DFT results

Ge₂SeTe (Cm, #8) was studied in QSGW, where its calculated band gap equals 0.71 eV.

Within MVS, Hf₄SnS₆Se₄ (P3m1, #156) (external pressure of 0.5 GPa) is found to have a calculated band gap of 1.29 eV.

Within HSE06+D3(BJ), ZrSe₃ (zirconium triselenide) (Cmcm, #63) (external pressure of 2 GPa) is found to have a calculated band gap of 0.74 eV. In experiments on ZrSe3 (ZrSe3 type, P21/m) at ambient pressure, the optical gap is 1.25 eV.

Within HSE06+D3(BJ), C₁₂H₄I₄O₂S₄ (P-1, #2) (external pressure of 1.5 GPa) is found to have a calculated band gap of 0.00 eV.